Calculated properties

Task: estimate the r2SCAN meta-GGA result for the Al-terminated θ-CuAl2(110) / Si-terminated fluorite NiSi2(111) junction (bottom-up sequence, lattice matching 4:7 (surface cells), largest strain 2.5%, in-plane rotation of close-packed rows 9° per successive crystal) (remark: an idealized interface; a lower structure may exist).
Answer: interlayer spacing (between the lower CuAl2 and the upper NiSi2) 1.67 Å, shortest Al-Si distance (between the lower CuAl2 and the upper NiSi2) 2.52 Å, shortest Al-Ni distance (between the lower CuAl2 and the upper NiSi2) 2.50 Å, shortest Cu-Si distance (between the lower CuAl2 and the upper NiSi2) 2.36 Å and shortest Cu-Ni distance (between the lower CuAl2 and the upper NiSi2) 3.05 Å

Task: estimate the r2SCAN meta-GGA result for the bcc Mo(110) / 3 atomic planes of N-terminated rock-salt TiN(111) / bcc W(110) junction (stacking listed from the bottom, 10:9:10 coincidence supercell, up to 1.1% strain, close-packed rows aligned) (remark: an idealized interface).
Answer: interlayer spacing (between the TiN and the upper W) 1.27 Å, shortest N-W distance (between the TiN and the upper W) 2.07 Å and shortest Ti-W distance (between the TiN and the upper W) 2.86 Å

Q: What does r2SCAN meta-GGA give for the hcp Ru(0001) / 7 atomic planes of Ta-terminated rock-salt TaN(111) / hcp Ru(0001) junction (listed from the bottom up, matched at 4:3:4 surface cells, strained by up to 0.3%, each crystal's close-packed rows turned from the last one's by 30° then 30°) (remark: an idealized interface)?
A: The interlayer spacing (between the TaN and the upper Ru) is 2.21 Å, the shortest N-Ru distance (between the TaN and the upper Ru) is 3.63 Å and the shortest Ta-Ru distance (between the TaN and the upper Ru) is 2.45 Å.

Q: What does r2SCAN meta-GGA give for the bcc W(110) / 3 atomic planes of Ta-terminated rock-salt TaN(111) / fcc Cu(111) junction (listed from the bottom up, matched at 10:9:12 surface cells, strained by up to 4.1%, each crystal's close-packed rows turned from the last one's by 0° then 29°) (remark: an idealized interface)?
A: The interlayer spacing (between the lower W and the TaN) is 2.36 Å, the shortest W-N distance (between the lower W and the TaN) is 3.77 Å and the shortest W-Ta distance (between the lower W and the TaN) is 2.75 Å.

Q: What does r2SCAN meta-GGA give for the D022 Al3Nb(112) / 4 atomic planes of hcp Ru(0001) / D022 Al3Nb(112) junction (bottom-up layer order, 3:13:3 surface meshes in the common cell, largest strain 2.7%, in-plane misorientation of close-packed rows 19° between layers 1 and 2 and 19° between layers 2 and 3, crystal axes of the two leads aligned) (remark: an idealized interface)?
A: The interlayer spacing (between the lower Al3Nb and the Ru) is 2.25 Å, the shortest Al-Ru distance (between the lower Al3Nb and the Ru) is 2.46 Å and the shortest Nb-Ru distance (between the lower Al3Nb and the Ru) is 2.46 Å.

Task: estimate the r2SCAN meta-GGA result for the Al-terminated θ-CuAl2(110) / 4 atomic planes of bcc Mo(110) / Al-terminated θ-CuAl2(110) junction (bottom-up layer order, 5:15:5 surface meshes in the common cell, largest strain 3.6%, in-plane misorientation of close-packed rows 2° between layers 1 and 2 and 2° between layers 2 and 3) (remark: an idealized interface).
Answer: interlayer spacing (between the lower CuAl2 and the Mo) 2.09 Å, shortest Al-Mo distance (between the lower CuAl2 and the Mo) 2.58 Å and shortest Cu-Mo distance (between the lower CuAl2 and the Mo) 2.61 Å

Task: estimate the r2SCAN meta-GGA result for the bcc V(110) / bcc Mo(110) junction (listed bottom to top, strain ≤ 2.8%, close-packed rows parallel) (remark: an idealized interface).
Answer: interlayer spacing (between the lower V and the upper Mo) 2.15 Å and shortest V-Mo distance (between the lower V and the upper Mo) 2.64 Å

Task: estimate the r2SCAN meta-GGA result for the Mo/Ru interface with (001)_bcc ∥ (10-10)_hcp (bottom-up sequence, lattice matching 7:6 (surface cells), largest strain 1.5%, in-plane rotation of close-packed rows 11° per successive crystal) (remark: an idealized interface; a lower structure may exist).
Answer: interlayer spacing (between the lower Mo and the upper Ru) 0.20 Å and shortest Mo-Ru distance (between the lower Mo and the upper Ru) 2.26 Å

Q: What does r2SCAN meta-GGA give for the (110) bcc W/(0001) C40 VSi2 stack (bottom-up sequence, lattice matching 10:4 (surface cells), largest strain 0.5%, in-plane rotation of close-packed rows 4° per successive crystal) (remark: an idealized interface)?
A: The interlayer spacing (between the lower W and the upper VSi2) is 2.23 Å, the shortest W-Si distance (between the lower W and the upper VSi2) is 2.55 Å and the shortest W-V distance (between the lower W and the upper VSi2) is 2.64 Å.

Task: estimate the r2SCAN meta-GGA result for the hcp Ru(0001) / R-3m CaSi2(11-20) junction (bottom-up sequence, lattice matching 32:3 (surface cells), largest strain 1.1%, in-plane rotation of close-packed rows 16° per successive crystal) (remark: an idealized interface; a lower structure may exist).
Answer: interlayer spacing (between the lower Ru and the upper CaSi2) 2.12 Å, shortest Ru-Si distance (between the lower Ru and the upper CaSi2) 2.31 Å and shortest Ru-Ca distance (between the lower Ru and the upper CaSi2) 2.70 Å

Q: What does r2SCAN meta-GGA give for the C40 NbSi2(0001) / 7 atomic planes of N-terminated rock-salt TiN(111) / C40 NbSi2(0001) junction (bottom-up layer order, 3:7:3 surface meshes in the common cell, largest strain 3.3%, in-plane misorientation of close-packed rows 17° between layers 1 and 2 and 17° between layers 2 and 3) (remark: an idealized interface)?
A: The interlayer spacing (between the TiN and the upper NbSi2) is 1.67 Å, the shortest N-Si distance (between the TiN and the upper NbSi2) is 1.83 Å, the shortest N-Nb distance (between the TiN and the upper NbSi2) is 2.07 Å, the shortest Ti-Si distance (between the TiN and the upper NbSi2) is 2.96 Å and the shortest Ti-Nb distance (between the TiN and the upper NbSi2) is 2.81 Å.

Q: What does r2SCAN meta-GGA give for an hcp Ru(0001) – CsCl-type OsSi(110) heterointerface (listed bottom to top, 15:8 surface-cell match, strain ≤ 1.2%, close-packed rows parallel) (remark: an idealized interface)?
A: The interlayer spacing (between the lower Ru and the upper OsSi) is 2.19 Å, the shortest Ru-Si distance (between the lower Ru and the upper OsSi) is 2.45 Å and the shortest Ru-Os distance (between the lower Ru and the upper OsSi) is 2.63 Å.

Q: What does r2SCAN meta-GGA give for the Al-terminated θ-CuAl2(110) / 4 atomic planes of hcp Ti(0001) / Al-terminated θ-CuAl2(110) junction (stacking listed from the bottom, 1:3:1 coincidence supercell, up to 3.7% strain, close-packed rows aligned) (remark: an idealized interface)?
A: The interlayer spacing (between the lower CuAl2 and the Ti) is 2.05 Å, the shortest Al-Ti distance (between the lower CuAl2 and the Ti) is 2.68 Å and the shortest Cu-Ti distance (between the lower CuAl2 and the Ti) is 2.79 Å.

Q: What does r2SCAN meta-GGA give for the fcc Al(111)/N-terminated rocksalt TaN(111)/fcc Al(111) heterostructure with a TaN thickness of 7 atomic planes (bottom-up layer order, 16:13:16 surface meshes in the common cell, largest strain 0.5%, in-plane misorientation of close-packed rows 14° between layers 1 and 2 and 14° between layers 2 and 3, crystal axes of the two leads aligned) (remark: an idealized interface)?
A: The interlayer spacing (between the lower Al and the TaN) is 1.85 Å, the shortest Al-N distance (between the lower Al and the TaN) is 1.85 Å and the shortest Al-Ta distance (between the lower Al and the TaN) is 3.27 Å.

Task: estimate the r2SCAN meta-GGA result for the bcc Mo(110) / 7 atomic planes of Ta-terminated rock-salt TaN(111) / fcc Cu(111) junction (bottom-up layer order, 10:9:12 surface meshes in the common cell, largest strain 3.8%, in-plane misorientation of close-packed rows 0° between layers 1 and 2 and 29° between layers 2 and 3) (remark: an idealized interface; a lower structure may exist).
Answer: interlayer spacing (between the TaN and the upper Cu) 2.21 Å, shortest N-Cu distance (between the TaN and the upper Cu) 3.44 Å and shortest Ta-Cu distance (between the TaN and the upper Cu) 2.51 Å

Q: What does r2SCAN meta-GGA give for the fcc Ir(111) / 7 atomic planes of N-terminated WC-type TaN(0001) / fcc Ir(111) junction (written from the bottom layer up, lattice-matched with 16:13:16 surface cells, strains up to 1.8%, close-packed rows misoriented by 14° at the lower interface and 14° at the upper, upper lead a twin of the lower) (remark: an idealized interface)?
A: The interlayer spacing (between the lower Ir and the TaN) is 1.84 Å, the shortest Ir-N distance (between the lower Ir and the TaN) is 1.97 Å and the shortest Ir-Ta distance (between the lower Ir and the TaN) is 3.03 Å.

Q: What does r2SCAN meta-GGA give for the hcp Ru(0001) / Mo-terminated A15 Mo3Si(001) junction (bottom-up sequence, lattice matching 15:4 (surface cells), largest strain 1.1%, in-plane rotation of close-packed rows 14° per successive crystal) (remark: an idealized interface)?
A: The interlayer spacing (between the lower Ru and the upper Mo3Si) is 0.19 Å, the shortest Ru-Si distance (between the lower Ru and the upper Mo3Si) is 2.36 Å and the shortest Ru-Mo distance (between the lower Ru and the upper Mo3Si) is 2.50 Å.

Task: estimate the r2SCAN meta-GGA result for the hcp Ru(0001) / Zr-terminated CuAl2-type Zr2Si(110) junction (bottom-up sequence, lattice matching 4:1 (surface cells), largest strain 1%, in-plane rotation of close-packed rows 27° per successive crystal) (remark: an idealized interface).
Answer: interlayer spacing (between the lower Ru and the upper Zr2Si) 0.40 Å, shortest Ru-Si distance (between the lower Ru and the upper Zr2Si) 2.38 Å and shortest Ru-Zr distance (between the lower Ru and the upper Zr2Si) 2.83 Å

Q: What does r2SCAN meta-GGA give for the C11b WSi2(110) / 7 atomic planes of Ti-terminated rock-salt TiN(111) / C11b WSi2(110) junction (listed from the bottom up, matched at 3:7:3 surface cells, strained by up to 1%, each crystal's close-packed rows turned from the last one's by 19° then 19°) (remark: an idealized interface)?
A: The interlayer spacing (between the lower WSi2 and the TiN) is 2.32 Å, the shortest Si-N distance (between the lower WSi2 and the TiN) is 3.43 Å, the shortest Si-Ti distance (between the lower WSi2 and the TiN) is 2.47 Å, the shortest W-N distance (between the lower WSi2 and the TiN) is 3.66 Å and the shortest W-Ti distance (between the lower WSi2 and the TiN) is 2.65 Å.

Q: What does r2SCAN meta-GGA give for the Os2Al3-type Ru2Al3(110) / 7 atomic planes of Ta-terminated rock-salt TaN(111) / Os2Al3-type Ru2Al3(110) junction (listed from the bottom up, matched at 4:15:4 surface cells, strained by up to 3.2%, each crystal's close-packed rows turned from the last one's by 11° then 11°) (remark: an idealized interface)?
A: The interlayer spacing (between the TaN and the upper Ru2Al3) is 2.34 Å, the shortest N-Al distance (between the TaN and the upper Ru2Al3) is 3.69 Å, the shortest N-Ru distance (between the TaN and the upper Ru2Al3) is 3.47 Å, the shortest Ta-Al distance (between the TaN and the upper Ru2Al3) is 2.59 Å and the shortest Ta-Ru distance (between the TaN and the upper Ru2Al3) is 2.48 Å.

Q: What does r2SCAN meta-GGA give for the L12 Al3Sc(111) / 7 atomic planes of Ta-terminated rock-salt TaN(111) / L12 Al3Sc(111) junction (listed from the bottom up, matched at 4:13:4 surface cells, strained by up to 2.1%, each crystal's close-packed rows turned from the last one's by 14° then 14°, the two leads twinned) (remark: an idealized interface)?
A: The interlayer spacing (between the TaN and the upper Al3Sc) is 2.41 Å, the shortest N-Al distance (between the TaN and the upper Al3Sc) is 3.53 Å, the shortest N-Sc distance (between the TaN and the upper Al3Sc) is 3.78 Å, the shortest Ta-Al distance (between the TaN and the upper Al3Sc) is 2.66 Å and the shortest Ta-Sc distance (between the TaN and the upper Al3Sc) is 2.86 Å.

Q: What does r2SCAN meta-GGA give for the bcc W(110) / 6 atomic planes of rock-salt TiN(001) / bcc W(110) junction (listed from the bottom up, matched at 15:12:15 surface cells, strained by up to 2.2%, each crystal's close-packed rows turned from the last one's by 8° then 8°) (remark: an idealized interface)?
A: The interlayer spacing (between the TiN and the upper W) is 2.09 Å, the shortest N-W distance (between the TiN and the upper W) is 2.12 Å and the shortest Ti-W distance (between the TiN and the upper W) is 2.65 Å.

Q: What does r2SCAN meta-GGA give for the fcc Rh(111) / 15 atomic planes of Ta-terminated rock-salt TaN(111) / fcc Rh(111) junction (listed from the bottom up, matched at 4:3:4 surface cells, strained by up to 0.1%, each crystal's close-packed rows turned from the last one's by 30° then 30°, the two leads twinned) (remark: an idealized interface; a lower structure may exist)?
A: The interlayer spacing (between the lower Rh and the TaN) is 2.17 Å, the shortest Rh-N distance (between the lower Rh and the TaN) is 3.53 Å and the shortest Rh-Ta distance (between the lower Rh and the TaN) is 2.41 Å.

Q: What does r2SCAN meta-GGA give for the W2N (fcc metal with ordered N in half of its octahedral holes)(001) / fcc Cu(111) junction (listed from the bottom up, matched at 3:10 surface cells, strained by up to 1.1%, each crystal's close-packed rows turned from the last one's by 14°) (remark: an idealized interface)?
A: The interlayer spacing (between the lower W2N and the upper Cu) is 2.35 Å, the shortest N-Cu distance (between the lower W2N and the upper Cu) is 2.57 Å and the shortest W-Cu distance (between the lower W2N and the upper Cu) is 2.58 Å.

Q: What does r2SCAN meta-GGA give for the fcc Rh(111)/Ti-terminated rocksalt TiN(111)/fcc Rh(111) heterostructure with a TiN thickness of 7 atomic planes (written from the bottom layer up, lattice-matched with 9:7:9 surface cells, strains up to 1.2%, close-packed rows misoriented by 19° at the lower interface and 19° at the upper, upper lead a twin of the lower) (remark: an idealized interface)?
A: The interlayer spacing (between the lower Rh and the TiN) is 2.14 Å, the shortest Rh-N distance (between the lower Rh and the TiN) is 3.36 Å and the shortest Rh-Ti distance (between the lower Rh and the TiN) is 2.32 Å.

Q: What does r2SCAN meta-GGA give for 7 atomic planes of B1 TiN(111), N-terminated, between CsCl-type RuAl(110) electrodes (bottom-up layer order, 6:10:6 surface meshes in the common cell, largest strain 1.6%, in-plane misorientation of close-packed rows 19° between layers 1 and 2 and 19° between layers 2 and 3) (remark: an idealized interface)?
A: The interlayer spacing (between the lower RuAl and the TiN) is 1.65 Å, the shortest Al-N distance (between the lower RuAl and the TiN) is 1.90 Å, the shortest Al-Ti distance (between the lower RuAl and the TiN) is 2.81 Å, the shortest Ru-N distance (between the lower RuAl and the TiN) is 1.93 Å and the shortest Ru-Ti distance (between the lower RuAl and the TiN) is 2.68 Å.

Q: What does r2SCAN meta-GGA give for the N-terminated rock-salt TaN(111) / C11b MoSi2(110) junction (listed from the bottom up, matched at 7:3 surface cells, strained by up to 2.6%, each crystal's close-packed rows turned from the last one's by 19°) (remark: an idealized interface)?
A: The interlayer spacing (between the lower TaN and the upper MoSi2) is 1.93 Å, the shortest N-Si distance (between the lower TaN and the upper MoSi2) is 1.83 Å, the shortest N-Mo distance (between the lower TaN and the upper MoSi2) is 2.21 Å, the shortest Ta-Si distance (between the lower TaN and the upper MoSi2) is 2.86 Å and the shortest Ta-Mo distance (between the lower TaN and the upper MoSi2) is 2.86 Å.

Task: estimate the r2SCAN meta-GGA result for the Ti-terminated rock-salt TiN(111) / Al-terminated θ-CuAl2(110) junction (bottom-up sequence, lattice matching 19:7 (surface cells), largest strain 1.4%, in-plane rotation of close-packed rows 10° per successive crystal) (remark: an idealized interface).
Answer: interlayer spacing (between the lower TiN and the upper CuAl2) 2.22 Å, shortest N-Al distance (between the lower TiN and the upper CuAl2) 3.34 Å, shortest N-Cu distance (between the lower TiN and the upper CuAl2) 3.31 Å, shortest Ti-Al distance (between the lower TiN and the upper CuAl2) 2.57 Å and shortest Ti-Cu distance (between the lower TiN and the upper CuAl2) 2.53 Å

Q: What does r2SCAN meta-GGA give for the fcc Ir(111) / 7 atomic planes of bcc Ta(110) / fcc Ir(111) junction (listed from the bottom up, matched at 6:5:6 surface cells, strained by up to 0.9%, each crystal's close-packed rows turned from the last one's by 19° then 19°, the two leads twinned) (remark: an idealized interface)?
A: The interlayer spacing (between the Ta and the upper Ir) is 2.30 Å and the shortest Ta-Ir distance (between the Ta and the upper Ir) is 2.51 Å.

Q: What does r2SCAN meta-GGA give for the fcc Cu(111)/TiN(001)/fcc Cu(111) junction with 4 atomic layers of rock-salt TiN (written from the bottom layer up, lattice-matched with 5:3:5 surface cells, strains up to 2.3%, close-packed rows misoriented by 14° at the lower interface and 14° at the upper, upper lead a twin of the lower) (remark: an idealized interface)?
A: The interlayer spacing (between the TiN and the upper Cu) is 2.40 Å, the shortest N-Cu distance (between the TiN and the upper Cu) is 2.14 Å and the shortest Ti-Cu distance (between the TiN and the upper Cu) is 2.62 Å.

Q: What does r2SCAN meta-GGA give for the fcc Ir(111) / 1 atomic plane of rock-salt TiN(001) / fcc Ir(111) junction (bottom-up layer order, 16:11:16 surface meshes in the common cell, largest strain 2.4%, in-plane misorientation of close-packed rows 4° between layers 1 and 2 and 4° between layers 2 and 3, crystal axes of the two leads aligned) (remark: an idealized interface)?
A: The interlayer spacing (between the TiN and the upper Ir) is 2.44 Å, the shortest N-Ir distance (between the TiN and the upper Ir) is 2.07 Å and the shortest Ti-Ir distance (between the TiN and the upper Ir) is 2.58 Å.

Q: What does r2SCAN meta-GGA give for the MnP-type NiSi(010) / 7 atomic planes of Ti-terminated rock-salt TiN(111) / MnP-type NiSi(010) junction (listed from the bottom up, matched at 4:15:4 surface cells, strained by up to 3.7%, each crystal's close-packed rows turned from the last one's by 5° then 5°) (remark: an idealized interface)?
A: The interlayer spacing (between the TiN and the upper NiSi) is 2.16 Å, the shortest N-Si distance (between the TiN and the upper NiSi) is 3.27 Å, the shortest N-Ni distance (between the TiN and the upper NiSi) is 3.16 Å, the shortest Ti-Si distance (between the TiN and the upper NiSi) is 2.50 Å and the shortest Ti-Ni distance (between the TiN and the upper NiSi) is 2.49 Å.